Computed values

Formula, Symmetry, Method, Mean atomic volume [Å³/atom]
PaBO₄, "I4₁/amd, no. 141", DFT (r2SCAN), 10.9
Ca₂BiVO₆, "Cmc2₁, no. 36", DFT (r2SCAN), 14.7
Zr₅Ir₃N, "P6₃/mcm, no. 193", DFT (r2SCAN), 17.1
YIrGa₂, "Cmcm, no. 63", DFT (r2SCAN), 18.3
Bi2ICl, Cm, optB86b-vdW, 36.2
(NH₄)₃Si₄H₈Cl₃, "P2, no. 3", DFT (r2SCAN), 11.5
TiNbSe₄, "P2/m, no. 10", DFT (r2SCAN), 23.1
Ag₅Hg₄P₈Cl₅, "C2/m, no. 12", r2SCAN+rVV10, 21.8
Tl₄BaV₂O₈, "P4₂/mnm, no. 136", r2SCAN+rVV10, 19.1
MgSc₆S₈, "P6₃mc, no. 186", DFT (r2SCAN), 19.0
YRu, "Pm3̄m, no. 221", r2SCAN+rVV10, 19.3
CsLiMnS₂, "I4̄m2, no. 119", DFT (r2SCAN), 24.0
LiYPb, "P6̄m2, no. 187", DFT (r2SCAN), 24.0
SrMg₂Al₂, "I4/mmm, no. 139", DFT (r2SCAN), 25.8
SnGeSe₃, "Cmc2₁, no. 36", DFT (r2SCAN), 30.1
Ba₃Ni₄P₄H₂, "I4/mmm, no. 139", DFT (r2SCAN), 18.4